Relaxed structures from a DFT study of these cases:
- diethylzinc adsorbed on amorphous Al2O3 with 7.2 OH per nm²
- the reaction O-H* + ZnEt2 → O-ZnEt* + C2H6 (ZnEt2 = diethylzinc) on amorphous Al2O3 with 7.2 OH per nm²
- the reaction ZnEt2 → ZnEt* + Et* (ZnEt2 = diethylzinc) on amorphous Al2O3 with 7.2 OH per nm²

They can include metastable forms and reference structures, such as a clean host or a free molecule. Learned potentials proposed many of the starting structures, and made any amorphous part.

A slab (Al36C4H24O61Zn), relaxed in r2SCAN+rVV10 with the first 52 atoms held:
126
Lattice="10.3634 0 0 -0.0736 10.699 0 0 0 35" pbc="T T F"
H 0.559 4.656 6
H 9.607 0.713 6.199
H 5.632 10.403 6.731
O 0.467 5.129 6.829
O 9.748 10.666 6.761
H 9.216 6.821 7.071
O 5.081 10.394 7.52
H 5.85 3.325 7.611
H 1.074 0.032 7.696
O 8.667 6.339 7.703
O 9.895 2.857 7.856
O 7.309 9.059 7.923
O 7.394 1.112 8.008
O 5.21 2.731 8.013
O 2.407 3.369 8.13
Al 9.449 4.684 8.081
Al 1.776 5.05 8.104
O 2.843 6.349 8.106
Al 8.641 10.293 8.097
O 1.708 0.529 8.281
Al 1.059 2.227 8.485
Al 5.694 1.061 8.626
O 7.882 4.029 8.639
O 9.609 8.793 8.656
Al 8.473 2.212 8.85
Al 5.698 9.097 8.78
Al 8.071 7.672 8.858
O 3.776 9.044 9.201
Al 3.864 3.176 9.336
O 0.419 4.942 9.326
O 9.387 0.712 9.424
Al 3.141 7.388 9.432
O 4.031 1.361 9.509
O 6.329 7.542 9.528
Al 2.936 10.63 9.5
O 5.972 10.427 9.972
Al 6.879 4.149 10.114
O 0.801 2.328 10.245
O 5.134 4.168 10.174
Al 10.305 8.272 10.16
O 1.593 7.613 10.329
O 9.011 7.104 10.36
O 7.605 2.534 10.503
O 2.728 4.054 10.619
Al 0.226 0.58 10.739
O 4.096 6.629 10.674
Al 0.954 4.024 10.781
O 1.936 10.629 10.955
O 7.274 5.504 11.122
Al 5.875 6.843 11.183
O 9.971 9.604 11.252
Al 4.009 4.947 11.604
Al 5.854 10.121 11.642
Al 8.892 5.924 11.7
O 10.077 4.557 11.96
Al 7.981 1.817 12.103
Al 1.998 7.282 12.079
O 9.702 1.31 12.18
O 6.368 8.454 12.19
O 4.354 10.528 12.507
O 6.819 0.579 12.576
O 2.487 5.658 12.566
O 5.24 5.975 12.616
O 0.294 7.435 12.67
Al 2.519 10.407 12.702
O 4.487 3.608 12.824
Al 10.077 9.13 12.892
O 2.721 8.541 13.084
O 7.604 3.124 13.198
O 2.256 1.435 13.295
O 8.64 5.924 13.51
O 0.837 10.234 13.575
Al 0.254 1.199 13.731
Al 3.478 2.534 13.77
Al 9.724 4.365 13.831
Al 6.006 3.307 13.85
Al 7.081 8.528 13.871
O 8.831 8.556 13.947
Al 5.354 0.222 14.038
Al 2.28 5.399 14.295
Al 5.16 6.146 14.316
O 0.168 2.865 14.379
Al 9.97 7.044 14.438
O 5.004 1.893 14.494
O 0.581 5.522 14.55
H 1.612 3.334 14.838
O 2.563 3.705 14.793
O 6.516 7.147 14.803
O 6.599 9.967 14.772
O 9.186 0.855 14.854
O 6.047 4.721 14.942
O 3.522 6.554 14.881
Al 2.85 8.343 14.949
O 3.859 9.986 14.922
Al 7.658 5.647 15.091
O 0.998 8.032 15.218
O 8.689 4.218 15.379
Al 9.07 2.499 15.624
H 9.9 9.636 15.89
H 3.843 10.127 15.882
Al 7.87 0.029 15.964
O 7.383 1.871 16.038
O 8.891 6.752 15.951
H 1.012 7.962 16.186
H 8.634 7.58 16.379
O 9.288 9.738 16.634
O 2.896 8.514 16.732
H 6.83 2.164 16.765
O 9.935 2.089 17.156
H 3.6 8.141 17.262
H 5.839 0.037 17.573
C 6.775 10.301 17.648
H 6.603 9.216 17.701
H 10.25 2.77 17.753
Zn 0.004 0.185 17.855
H 3.109 0.227 17.865
H 2.546 1.841 18.302
C 2.696 0.826 18.681
C 7.479 0.063 18.968
H 7.703 1.137 18.968
C 1.399 0.202 19.204
H 8.355 10.24 19.162
H 3.468 0.882 19.457
H 1.514 9.881 19.548
H 6.789 10.572 19.855
H 1.03 0.759 20.072
